Crystal	Space group	Case	Functional	Remark	Vacuum work function [eV]
SrPd4Bi2	-	(001) film, about 11 Å thick (on the ordered crystal's own axes)	LDA	-	3.95
Sr2FeMoO6	I4/m	(100) surface, 8.3 Å film	r2SCAN	doubtful	4.03
In2Sb4Se4Te5	-	Ge substituting for Sb (site 3 of 4) in a sheet, 12.5% Ge	HSE06	doubtful: the run may have ended in a false, metastable or unconverged electronic or spin state	5.63
CoZnSn	-	(100)-cut slab, about 10 Å thick (on the ordered crystal's own axes), with Mn for the outermost Co	LDA	-	4.43
Co3PtNi2	C2/m	(110) surface, 9.7 Å film	PBEsol	-	4.70
MgPd5Al4	P4/mmm	(101) surface, 8.9 Å film	MS-PBEl	-	4.06
Zr2MoAu	P4/mmm, tetragonal	(110) slab, 4.8 Å film	r2SCAN+SOC	-	3.96
WPt5Zn4	P4/mmm, tetragonal	(101) slab, 11.0 Å film	HSE03	-	4.57
Ag2RhBr6	P-31m, trigonal	2D slab, 1 layer	r2SCAN+rVV10	-	6.49
TiMo3	Cmmm, orthorhombic	(010) slab, 6.7 Å film	PBEsol	-	4.79
Y3RhGa3Sn2	-	(10-10) film, about 12 Å thick (on the ordered crystal's own axes), with Pb for the outermost Sn	SG4	-	3.30
LaCoPdSb2	P4/nmm, tetragonal	(110) slab, 9.0 Å film	r2SCAN	-	4.12